Fe$_{3}$Si$_{4}$ in C2/m by MS1 => DOS within ~0.2 eV of E$_{F}$ 0.434 states/eV per atom, spin polarisation of the electronic states near the Fermi level -8.99 %, largest local magnetic moment (spin contribution) 1.752 Bohr magnetons
Ir$_{5}$Pd in P-3m1 by DFT-r2SCAN => DOS within ~0.2 eV of E$_{F}$ 0.989 states/eV per atom
LaScP2 in R-3m, (10-10) surface, 11.5 Å film by DFT-HSE06 => DOS within ~0.2 eV of E$_{F}$ 0.375 states/eV per atom
SrCa$_{2}$Zn$_{2}$ in I4/mmm by DFT-PBEsol => DOS within ~0.2 eV of E$_{F}$ 0.987 states/eV per atom
V$_{7}$Pt(100) surface in I4/mmm, film thickness 4.2 Å by DFT-r2SCAN => DOS within ~0.2 eV of E$_{F}$ 1.547 states/eV per atom
CaTaIr in P4/nmm, (101) surface, 15.0 Å film by vdW-DF-C09 => DOS within ~0.2 eV of E$_{F}$ 0.811 states/eV per atom
TiSn$_{2}$S$_{2}$Se$_{4}$ in C2/m by rVV10 => DOS within ~0.2 eV of E$_{F}$ 0.316 states/eV per atom, isotropic shear modulus μ (Hill approximation) 16.46 GPa, aggregate Young's modulus Y (VRH) 42.77 GPa, ν$_{H}$ 0.299
Ag$_{2}$Te$_{2}$Se(100) surface in C2/m, film thickness 3.5 Å by DFT-r2SCAN => DOS within ~0.2 eV of E$_{F}$ 0.590 states/eV per atom
ZrIr(001) surface in Cmcm, film thickness 8.6 Å by HISS => DOS within ~0.2 eV of E$_{F}$ 0.558 states/eV per atom
Y3PdZn3Si2 in P-62m by r2SCAN+SOC => DOS within ~0.2 eV of E$_{F}$ 0.380 states/eV per atom
AuAsTe(010) surface in P-1, film thickness 10.7 Å by MS-PBEl => DOS within ~0.2 eV of E$_{F}$ 0.315 states/eV per atom
Ti2TaSi2 in P4/mbm, (100) surface, 10.0 Å film by AM05 => DOS within ~0.2 eV of E$_{F}$ 0.858 states/eV per atom